r²SCAN gives orthorhombic Ti6NbGa5 [Immm, No. 71] (remark: elastically unstable) an elastic constant C11 of 232 GPa, an elastic constant C12 of 117 GPa, an elastic constant C13 of 53.9 GPa, an elastic constant C22 of 149 GPa, an elastic constant C23 of 111 GPa and an elastic constant C33 of 220 GPa.
r2SCAN+rVV10 gives monoclinic EuGe2I6 [C2/m, No. 12] a conduction-band effective mass of 0.53 m_0.
r²SCAN gives orthorhombic MoCr2C [Cmcm, No. 63] a volume of 10.5 Å3/atom.
r2SCAN shifted to the HSE06 gap predicts that orthorhombic LiAmTi2O6 [Pmc21, No. 26] has a static refractive index n(0) of 2.17, a high-frequency dielectric constant of 4.71, a refractive index n (λ = 589 nm) of 2.23, a long-wavelength birefringence of 0.080, a 589 nm birefringence of 0.089 and an Abbe number (ν_d) of 23.
r²SCAN gives Hf5Co2Te2 [Cmcm] a DOS at E_F with SOC of 0.56 per eV per atom.
r²SCAN predicts that AgZnCo4Se8 [F-43m] has an elastic shear modulus of 29.6 GPa, a Young's modulus of elasticity of 80.3 GPa, a ν of 0.36, a calculated density of 6.57 g/cm³, an incompressibility K of 93.4 GPa and a universal elastic anisotropy index of 0.00.
r2SCAN+U+rVV10 predicts that monoclinic CuPtCl5 [C2/c, No. 15] has a principal component of the electric field gradient at the copper site of 0.58 ×10²¹ V/m², a copper electric field gradient (EFG) asymmetry parameter of 0.89, a Cu NQCC (absolute value) of 3.08 MHz and a highest Cu NQR frequency of 1.73 MHz.
r2SCAN+rVV10 predicts that orthorhombic NH4Al(CO3)(OH)2 [Pnma, No. 62] has a volume of 7.8 Å3/atom.
HSE06 gives monoclinic Ca2AcPaP4 [P2/m, No. 10] a calculated energy gap of 0.73 eV.
HSE06 predicts that tetragonal Nb2FePtSn2 [I-42d, No. 122] has a calculated smallest valence-to-conduction band separation at the same k-point of 1.25 eV, a calculated E_g^SOC of 1.08 eV and a calculated SOC-corrected minimum direct gap of 1.23 eV.
r²SCAN gives tetragonal HfPdGa2 [P4/mmm, No. 123] a spectral width of the hyperbolic regime of 0.00 eV and an average interband contribution to Im(ε) in the 800–2500 nm range of 29.
r²SCAN gives trigonal Ti6N [P-31m, No. 162] an average interband contribution to Im(ε) in the 800–2500 nm range of 39.
r2SCAN+rVV10 shifted to the HSE06 gap predicts that monoclinic Ag4SBr2 [P21/m, No. 11] has a calculated absorption onset relative to the band gap of 0.55 eV, a threshold energy for direct absorption of 10 per micrometer of 2.82 eV, a direct-transition absorption coefficient α(589 nm) of 0.00 per μm and a photovoltaic efficiency limit of a 0.5 μm film from direct optical transitions of 13.1 %.
r2SCAN+rVV10 predicts that Rb3NpS4 [P2/c] has a calculated smallest valence-to-conduction band separation at the same k-point of 0.69 eV and a calculated E_g^SOC of 0.60 eV.
r²SCAN gives hexagonal Nb2CSe [P63/mmc, No. 194] a calculated energy gap of 0.00 eV.
r2SCAN+rVV10 predicts that tetragonal In2SnTe4 [I-4, No. 82] has a Te 5s orbital occupancy per atom of 1.8, a normalized first moment of the occupied Te 5s projected density of states about the VBM of -10.89 eV, a Te 5p orbital occupancy per atom of 4.3 and a normalized first moment of the occupied Te 5p projected density of states about the VBM of -2.33 eV.
r²SCAN predicts that orthorhombic Y3Pt2Zn9 [Immm, No. 71] has an interband imaginary permittivity ε″ at 0.5 eV of 101, an interband imaginary permittivity ε″ at 0.75 eV of 62, an interband imaginary permittivity ε″ at 1 eV of 47, an interband imaginary permittivity ε″ at 1.25 eV of 37, an interband imaginary permittivity ε″ at 1.5 eV of 25 and an interband imaginary permittivity ε″ at 2 eV of 15.
r²SCAN gives orthorhombic BaAu3P [Cmcm, No. 63] an Au–P nearest-neighbor distance of 2.42 angstrom and a Ba–P nearest-neighbor distance of 3.47 angstrom.
r²SCAN predicts that monoclinic Mn2Pd3Al [P2/m, No. 10] has a ⟨V_Bader⟩(Mn) of 11.4 Å^3, a ⟨V_Bader⟩(Pd) of 19.2 Å^3 and a ⟨V_Bader⟩(Al) of 7.0 Å^3.
r2SCAN+rVV10 shifted to the HSE06 gap gives monoclinic Ge3SeS2 [P21/m, No. 11] a static refractive index n(0) of 3.53, a high-frequency dielectric constant of 12.5, a refractive index n (λ = 589 nm) of 4.34, a long-wavelength birefringence of 0.336, a 589 nm birefringence of 0.851 and a threshold energy for direct absorption of 1 per micrometer of 1.32 eV.
r2SCAN+U shifted to the HSE06 gap predicts that trigonal PbCdMnF6 [P-31c, No. 163] has a static refractive index n(0) of 1.61, a high-frequency dielectric constant of 2.60, a refractive index n (λ = 589 nm) of 1.63, a long-wavelength birefringence of 0.015, a 589 nm birefringence of 0.015 and an Abbe number (ν_d) of 38.
r²SCAN predicts that tetragonal K4Cu3Cl10 [I4/mmm, No. 139] has a magnetization of 0.026 T and a spin polarization at the Fermi level of -22 %.
r²SCAN gives MgSnF4 [Cmc21] a ⟨V_Bader⟩(Mg) of 4.6 Å^3, a ⟨V_Bader⟩(Sn) of 21.4 Å^3 and a ⟨V_Bader⟩(F) of 14.4 Å^3.
r2SCAN + SOC gives CaGeO3 [C2/c] a valence-band spin splitting of 0.00 meV, a spin-splitting coefficient α_VB of 0.00 eV Å, an energy separation of the spin-split conduction bands of 0.00 meV and a conduction band spin splitting parameter α_c of 0.00 eV Å.
r2SCAN+rVV10 predicts that triclinic C32H24Cl2Cu2N4O6 [P-1, No. 2] has an enthalpy of formation of -0.23 eV atom⁻¹.
r2SCAN+rVV10 shifted to the HSE06 gap predicts that Lu(ClO4)3·3H2O [P-1] has a threshold energy for direct absorption of 1 per micrometer of 8.26 eV, a calculated absorption onset relative to the band gap of 0.37 eV, a threshold energy for direct absorption of 10 per micrometer of 8.73 eV, a direct-transition absorption coefficient α(589 nm) of 0.00 per μm and a photovoltaic efficiency limit of a 0.5 μm film from direct optical transitions of 0.0 %.
r2SCAN+U gives monoclinic Tl2PuO2F4 [C2/m, No. 12] an average QTAIM charge of Tl of 0.90 e, an average QTAIM charge of Pu of 2.85 e, an average QTAIM charge of O of -0.82 e and an average QTAIM charge of F of -0.75 e.
r²SCAN gives Ca3FeN3 [P63/m] an elastic constant C11 of 139 GPa, an elastic constant C12 of 51.9 GPa, an elastic constant C13 of 49.8 GPa, an elastic constant C33 of 185 GPa and an elastic constant C44 of 49.9 GPa.
r²SCAN gives tetragonal Nb5MoRu2 [I4/mmm, No. 139] an electronic DOS at the Fermi energy of 0.56 per eV per atom.
r²SCAN gives monoclinic TlMnNpS4 [P21/m, No. 11] a ⟨V_Bader⟩(Tl) of 31.2 Å^3, a ⟨V_Bader⟩(Mn) of 11.2 Å^3, a ⟨V_Bader⟩(Np) of 19.4 Å^3 and a ⟨V_Bader⟩(S) of 27.2 Å^3.
r²SCAN predicts that monoclinic ScMoO4Br [C2/m, No. 12] has an E_hull of 3 meV/atom, an atomization energy per atom of 5.72 eV atom⁻¹ and a calculated density of 3.42 g/cm³.
r2SCAN+rVV10 shifted to the HSE06 gap gives monoclinic C10H10Br4MnN2 [C2/c, No. 15] a static refractive index n(0) of 1.94, a high-frequency dielectric constant of 3.76, a refractive index n (λ = 589 nm) of 1.95, a long-wavelength birefringence of 0.271, a 589 nm birefringence of 0.349 and a threshold energy for direct absorption of 1 per micrometer of 1.84 eV.